Simulation summary

monoclinic HfO2 (P21/c), Lu on Hf's site next to Ti on Hf's site, charge -1, atom: O with 1 Ti at 1.83 Å, 1 Hf at 2.15 Å and 1 Lu at 2.21 Å, 1.8 Å from the defect; HSE06 ΔSCF on r2SCAN geometries (remark: such values missed their lab check); O 1s core-level shift relative to the same site in the perfect crystal: -0.18 eV; O 1s core-level shift with respect to the site-averaged pristine bulk value: -0.44 eV
amorphous In-Ga oxide (In:Ga = 3:1), O atom (neighbours Ga at 1.86 Å (which has 3 O), In at 2.06 Å (5 O), In at 2.21 Å (5 O); 2.45 Å from the defect) at an O vacancy holding one H (charge -1; as H on metal; the missing O was bonded to 2 In and 2 Ga; nearest metals Ga at 1.8 Å, In at 2.3 Å, In at 2.6 Å, Ga at 3.4 Å and Ga at 3.5 Å); HSE06 ΔSCF on r2SCAN geometries (remark: not checked against measurements; a learned potential made the glass; the structure isn't a minimum in HSE06; it may ionize in a larger cell; metals trap two of the electrons, and in HSE06 such forms are almost never as stable as charge +1; includes a lasting rearrangement of the glass; without the cell's charged background, about 0.2 eV higher per unit of positive charge); O 1s core-level shift (CLS) from the mean O binding energy in the pristine film: -0.22 eV
amorphous Ga-Zn-O with Ga:Zn = 1:1, O atom (neighbours Ga at 1.84 Å (which has 4 O), Zn at 1.93 Å (4 O), Zn at 2.12 Å (4 O), Zn at 2.20 Å (4 O)), defect-free, melt-quenched sample 8; HSE06 ΔSCF on r2SCAN geometries (remark: not checked against measurements; a learned potential made the glass); O 1s core-level shift (CLS) from the mean O binding energy in the pristine film: 0.30 eV
amorphous In-Zn-O with In:Zn = 1:5, O atom (neighbours In at 2.01 Å (which has 4 O), Zn at 2.01 Å (4 O), Zn at 2.12 Å (4 O), Zn at 2.27 Å (4 O); 2.29 Å from the defect) at an O vacancy (charge 0; the missing O was bonded to 1 In and 3 Zn; nearest metals Zn at 1.7 Å, Zn at 1.9 Å, Zn at 2.0 Å, In at 2.6 Å and Zn at 3.1 Å); LAK ΔSCF on r2SCAN geometries (remark: not checked against measurements; a learned potential made the glass; it may ionize in a larger cell); O 1s core-level shift (CLS) from the mean O binding energy in the pristine film: -0.39 eV
amorphous HfO2 on amorphous InGaZnO4, O atom (bonded to 2 Hf at 1.98 Å with an angle of 169°; 1.0 Å from the defect's centre; 2.4 Å into the amorphous HfO2 from the interface) at an O vacancy (charge 0; 1.9 Å into the amorphous HfO2 from the interface) in a stack; r2SCAN ΔSCF on HSE06 geometries (remark: atoms' shifts narrowly missed their lab check; one small model of the interface; includes a wider rearrangement of the stack; atoms move off their sites; the carrier is trapped on other atoms nearby); O 1s core-level shift with respect to the mean binding energy in the interior of a-HfO₂ without the defect: -0.56 eV
HfO₂/SiO₂ on Si₀.₇₅Ge₀.₂₅(001) pseudomorphically strained to Si, O atom (bonded to 1 Si at 1.63 Å and 1 Hf at 1.96 Å with an angle of 128°; 4.2 Å from the defect's centre; 2.0 Å into the amorphous SiO2 from the SiO2/HfO2 interface nearest the channel's upper face) at a Si dangling bond (backed by two Si and one Ge) with added Cl (charge 0; 0.5 Å into the amorphous SiO2 from the Si0.75Ge0.25/SiO2 interface at the channel's upper face) in a stack; HSE06 ΔSCF (remark: atoms' shifts narrowly missed their lab check; one small model of the interface; the alloy is an ordered stand-in); O 1s XPS chemical shift from the mean line inside the amorphous SiO₂ on the top face of the channel in the defect-free stack: -0.75 eV
amorphous In-Ga-Zn oxide (In:Ga:Zn = 1:4:1), O atom (of a hydroxyl; neighbours Ga at 1.91 Å (which has 4 O), Zn at 2.19 Å (4 O), In at 2.37 Å (6 O); H at 0.989 Å; 0.99 Å from the defect) at interstitial H (charge +1; as a hydroxyl; nearest metals Ga at 2.3 Å, Zn at 2.3 Å, Ga at 2.4 Å, Ga at 2.5 Å and In at 2.8 Å); r2SCAN ΔSCF (remark: a learned potential made the glass; without the cell's charged background, about 0.2 eV higher per unit of positive charge); O 1s core-level shift (CLS) from the mean O binding energy in the pristine film: 1.44 eV
ZrO₂(1̄11) (monoclinic, hydroxylated, bridging OH at 4.5 nm⁻²), O atom (bonded to C and Hf; accepting an H bond from O; one of 2 alike) of intact adsorbed Hf(OMe)4, surface coverage 0.75 nm⁻²; PBEsol ΔSCF on r2SCAN+rVV10 geometries (remark: not checked against measurements; a bond of the surface opens); O 1s BE shift (ref. O bound to C and Hf in Hf(OMe)4 vapor): -1.18 eV
amorphous Ga-Zn oxide (Ga:Zn = 1:2), O atom (of those within 4 Å) whose 1s level changes most at an O vacancy (charge +2); LAK ΔSCF on r2SCAN geometries (remark: not checked against measurements; a learned potential made the glass; without the cell's charged background, about 0.2 eV higher per unit of positive charge; most sites include a lasting rearrangement of the glass); average O 1s chemical shift from the mean oxygen binding energy in the defect-free film (31 sites): 0.34 eV; O 1s BE shift vs. the defect-free film's O mean (lowest of 31 sites): -0.95 eV; highest O 1s core-level shift among 31 sites, relative to the mean O 1s binding energy of the defect-free film: 1.28 eV; site-averaged oxygen 1s core-electron binding energy shift (ΔCEBE) for the 5 sites bonded to 2 gallium and 1 zinc atoms, relative to the oxygen mean in the defect-free film: 0.61 eV; site-averaged oxygen 1s core-electron binding energy shift (ΔCEBE) for the 4 sites bonded to 2 gallium and 2 zinc atoms, relative to the oxygen mean in the defect-free film: 0.66 eV; site-averaged oxygen 1s core-electron binding energy shift (ΔCEBE) for the 6 sites bonded to 1 gallium and 2 zinc atoms, relative to the oxygen mean in the defect-free film: 0.15 eV
amorphous In-Ga-Zn oxide (In:Ga:Zn = 2:3:1), O atom (of a hydroxyl; neighbours Ga at 1.91 Å (which has 4 O), In at 2.29 Å (6 O), In at 2.52 Å (4 O); H at 0.997 Å; 1.0 Å from the defect) at interstitial H (charge -1; as a hydroxyl; nearest metals Ga at 2.3 Å, Ga at 2.3 Å, Ga at 2.7 Å, In at 2.8 Å and In at 2.9 Å); r2SCAN ΔSCF (remark: a learned potential made the glass; metals trap two of the electrons, and in HSE06 such forms are almost never as stable as charge +1; without the cell's charged background, about 0.2 eV higher per unit of positive charge); O 1s core-level shift (CLS) from the mean O binding energy in the pristine film: 1.77 eV
F/Si(100)-(2×1) (1 ML, one F per dimer atom), O atom (in CH2O2; bonded to C, and to Si of the surface) of reacted HCOOH (inserted into a surface Si-Si bond), surface coverage 0.85 nm⁻²; r2SCAN ΔSCF on r2SCAN+rVV10 geometries (remark: not checked against measurements; other products may be lower); O 1s binding energy minus that of O bonded to C in gaseous HCOOH: -0.69 eV; O 1s CLS in the initial-state approximation, relative to O bonded to C in isolated HCOOH molecules: 2.11 eV; screening contribution to the O 1s binding energy shift with respect to O bound to C in gaseous HCOOH: -2.80 eV
amorphous HfO₂ on an amorphous In₃GaZn₂O₈ substrate, O atom (bonded to 2 In at 2.15 to 2.17 Å and 2 Hf at 2.22 to 2.33 Å; 4.5 Å from the defect's centre; 0.8 Å into the amorphous In3GaZn2O8 from the interface) at an O vacancy (charge +2; 0.1 Å into the amorphous HfO2 from the interface) in a stack; r2SCAN ΔSCF on HSE06 geometries (remark: atoms' shifts narrowly missed their lab check; one small model of the interface; includes a wider rearrangement of the stack; atoms move off their sites); ΔE_B(O 1s) relative to the same atom in the defect-free system: 0.22 eV
amorphous 1:2:1 indium-gallium-zinc oxide, O atom (neighbours Ga at 1.87 Å (which has 5 O), Ga at 1.88 Å (3 O), In at 2.08 Å (5 O); 2.57 Å from the defect) at an O vacancy (charge 0; the missing O was bonded to 1 In and 2 Ga; nearest metals Ga at 1.6 Å, Ga at 1.6 Å, In at 2.9 Å, Ga at 3.1 Å and Zn at 3.1 Å); HSE06 ΔSCF on r2SCAN geometries (remark: not checked against measurements; a learned potential made the glass); O 1s core-level shift (CLS) from the mean O binding energy in the pristine film: -0.08 eV
amorphous HfO₂ on an amorphous Al₂O₃ substrate, O atom (bonded to 1 H at 1.01 Å, 1 Al at 1.88 Å and 2 Hf at 2.33 to 2.47 Å; bonded to the added H; 1.1 Å into the amorphous HfO2 from the interface) at interstitial H (charge +1; 0.7 Å into the amorphous HfO2 from the interface) in a stack; HSE06 ΔSCF (remark: atoms' shifts narrowly missed their lab check; one small model of the interface; includes a wider rearrangement of the stack); ΔE_B(O 1s) relative to the same atom in the defect-free system: 1.54 eV
amorphous In-Ga oxide (In:Ga = 1:1), O atom (neighbours Ga at 2.01 Å (which has 5 O), In at 2.12 Å (5 O), In at 2.16 Å (5 O), In at 2.32 Å (5 O); 2.4 Å from the defect) at an O vacancy (charge +2; the missing O was bonded to 1 In and 2 Ga; nearest metals Ga at 1.9 Å, Ga at 2.1 Å, In at 2.4 Å, In at 3.4 Å and In at 3.6 Å); LAK ΔSCF on r2SCAN geometries (remark: not checked against measurements; a learned potential made the glass; without the cell's charged background, about 0.2 eV higher per unit of positive charge); O 1s core-level shift (CLS) from the mean O binding energy in the pristine film: 0.75 eV
hydroxylated α-Al2O3(0001), with 5.1 terminal OH and 5.1 bridging OH per nm², O atom (bonded to C, and to Al of the surface) of intact adsorbed acetylacetone (enol), coverage 0.73 per nm²; r2SCAN ΔSCF on r2SCAN+rVV10 geometries (remark: not checked against measurements; a bond of the surface opens); shift in oxygen 1s binding energy from that of oxygen bonded to carbon in acetylacetone vapor: 1.28 eV; initial-state part of the O 1s shift (relative to O bonded to C in gaseous Hacac): 2.17 eV; screening (final-state) part of the O 1s binding-energy shift vs. O bonded to C in gas-phase acetylacetone: -0.89 eV
4H-SiC (P6₃mc), Sc–O complex (Sc(Si)–Oᵢ), 4H polytype, charge -3, on the Si site with 4 C at 1.88 to 1.89 Å, atom: O with 3 Si at 1.76 to 1.78 Å, 1 Sc at 1.98 Å and 2 C at 2.29 Å, part of the defect; PBEsol ΔSCF on r2SCAN geometries (remark: such values missed their lab check); O 1s XPS chemical shift vs. O on the C site (q = +2): -4.90 eV
a-SiO₂/β-Ga₂O₃(001), O atom (bonded to 2 Si at 1.60 to 1.61 Å with an angle of 134°; 6.0 Å into the amorphous SiO2 from the interface) in a stack; PBEsol ΔSCF on HSE06 geometries (remark: atoms' shifts narrowly missed their lab check; one small model of the interface; includes this model's interface dipole); O 1s CLS vs. the average BE in the β-Ga₂O₃ interior: 0.73 eV; initial-state part of the O 1s shift (relative to the mean line inside the β-Ga2O3): -0.83 eV; final-state (screening) part of the O 1s shift (relative to the mean line inside the β-Ga2O3): 1.56 eV
SiO₂ on (001) silicon, O atom (bonded to 2 Si at 1.64 Å with an angle of 145°; 5.0 Å from the defect's centre; 0.7 Å into the Si from the interface) at P on Si's site with added H (charge 0; 3.2 Å into the Si from the interface) in a stack; PBEsol ΔSCF on HSE06 geometries (remark: atoms' shifts narrowly missed their lab check; one small model of the interface); ΔE_B(O 1s) relative to the same atom in the defect-free system: 0.02 eV; initial-state contribution to the O 1s core-level shift relative to the same atom without the defect: 0.04 eV; core-hole screening contribution to the O 1s shift with respect to the same atom in the absence of the defect: -0.02 eV
amorphous In-Zn oxide (In:Zn = 5:1), O atom (neighbours Zn at 1.95 Å (which has 3 O), In at 2.08 Å (5 O), In at 2.11 Å (6 O), In at 2.34 Å (6 O); 2.98 Å from the defect) at interstitial H (charge -1; as H on metal; nearest metals Zn at 1.7 Å, In at 2.2 Å, In at 2.4 Å, Zn at 3.1 Å and In at 3.1 Å); HSE06 ΔSCF on r2SCAN geometries (remark: not checked against measurements; a learned potential made the glass; usually not the lowest form at this charge; includes a lasting rearrangement of the glass; without the cell's charged background, about 0.2 eV higher per unit of positive charge); O 1s core-level shift (CLS) from the mean O binding energy in the pristine film: 0.42 eV
amorphous 5:1:3 indium-gallium-zinc oxide, O atom (neighbours Zn at 2.03 Å (which has 5 O), Zn at 2.06 Å (5 O), In at 2.08 Å (5 O), In at 2.32 Å (5 O)), defect-free, melt-quenched sample 6; r2SCAN ΔSCF (remark: not checked against measurements; a learned potential made the glass); O 1s core-level shift (CLS) from the mean O binding energy in the pristine film: -0.24 eV